First-principles data

Crystal & Case & Theory & Remark & Monolayer C$_{11}$^2D [N/m] & Monolayer C$_{12}$^2D [N/m] \\
\hline
a parallel bilayer of MoSe2 sliding from AbA BcB to AbA CaC stacking & sites lettered from the bottom, anions in capitals & DFT-LDA & not checked against measurements & 124.4 & 26.0 \\
a bilayer of α-In2Se3 (fourfold side down) on α-In2Se3 (fourfold side up) sliding from AcBbA BcCaB to AcBbA CaAbC stacking & at -1% biaxial strain, sites lettered from the bottom, anions in capitals & DFT-LDA & not checked against measurements & 76.3 & 32.4 \\